First-principles data

At the optB86b-vdW on r2SCAN geometries level, dissolved Cr in TiAl3 (I4/mmm) (rich limits set by the pure elements or spontaneous vacancies, ignoring other compounds) (remark: the same calculation in r2SCAN missed its lab check; this route is in doubt) shows a Ti-rich equilibrium activation enthalpy of diffusion via V_Al, with its most stable site as the zero of energy of 2.54 eV and an equilibrium activation energy Q for diffusion via Al vacancies in the Al-rich limit, measured from its lowest-energy site of 5.05 eV.
According to PBEsol on r2SCAN geometries, potassium impurity atoms dissolved in AlRh (Pm$\bar{3}$m) (chemical potentials bounded by the elemental phases or spontaneous vacancy formation, competing compounds not considered) (remark: the same calculation in r2SCAN missed its lab check; this route is in doubt) has a Rh-rich equilibrium activation enthalpy of diffusion via V_Al, with its most stable site as the zero of energy of 2.06 eV and an equilibrium activation energy Q for diffusion via Al vacancies in the Al-rich limit, measured from its lowest-energy site of 4.32 eV.
According to DFT-r2SCAN, dissolved Co in PtAl2 (Fm-3m) (rich limits set by the pure elements or spontaneous vacancies, ignoring other compounds) (remark: this method missed its lab check) has a Pt-rich equilibrium activation enthalpy of diffusion via V_Al, with its most stable site as the zero of energy of 1.89 eV and an equilibrium activation energy Q for diffusion via Al vacancies in the Al-rich limit, measured from its lowest-energy site of 5.70 eV.
At the DFT-r2SCAN level, platinum impurity atoms dissolved in AlSc (Pm$\bar{3}$m) (chemical potentials bounded by the elemental phases or spontaneous vacancy formation, competing compounds not considered) (remark: this method missed its lab check; this route is in doubt) shows a Sc-rich equilibrium activation enthalpy of diffusion via V_Al, with its most stable site as the zero of energy of 2.91 eV and an equilibrium activation energy Q for diffusion via Al vacancies in the Al-rich limit, measured from its lowest-energy site of 4.24 eV.